Calculations on an O atom (bonded to 2 In and 2 Zn at 1.98 to 2.25 Å) in amorphous InGaZnO4 (cooled at 270 K/ps) (defect-free, quenched sample 6) with LAK on r2SCAN geometries (remark: such values missed their lab check; a learned potential made the glass) yield a quadrupole coupling C_Q of ¹⁷O of -2.32 MHz.